Computed values

Formula	Space group	Method	Remark	Result
TiMo2C2	#164	r²SCAN	-	magnetic moment 0.00 μB/atom
Sr3Ge3H2	#12	r2SCAN+rVV10	-	spin polarisation of the current, negative for the minority spin 0.0 %; root-mean-square Fermi velocity 6.10 10⁵ m/s; lowest plasma frequency of any direction 0.12 eV; resistivity times mean free path 83.9 10⁻¹⁶ Ω m²; resistivity times mean free path, along the best axis 28.6 10⁻¹⁶ Ω m²; highest plasma frequency 3.24 eV
Li2AgAu	#225	r²SCAN	-	volume 15.1 Å³/atom
TaO2(OCN)	#4	r2SCAN+rVV10	-	lowest optical vibration 35 cm⁻¹; highest vibration at Γ, with the longitudinal shift 2360 cm⁻¹; total width of the hyperbolic ranges 717 cm⁻¹
In2Ge3Se2Cl2	#164	r2SCAN+rVV10	-	magnetic moment 0.00 μB/atom
rhombohedral BaTiO3	-	r2SCAN+rVV10 with independent particles and HSE06's gap, where absorption reaches 1 per μm	by direct transitions alone, 0.32 eV above the indirect gap	photon energy at which absorption reaches 1 per μm 4.15 eV
Th5SiBi3	#193	r2SCAN+rVV10	-	magnetic moment 0.00 μB/atom
Nd3B2N4	Immm	r²SCAN	-	volume 13.4 Å³/atom
Ba3SbI3	#47	an optimally tuned hybrid with spin-orbit coupling	-	calculated band gap 2.09 eV
MgWP2	#194	r²SCAN	-	volume 16.2 Å³/atom
Ca2MgGaN3	#8	LDA	-	density 3.77 g/cm³
CaZnGa	#44	GGA-PBEsol	-	volume 20.1 Å³/atom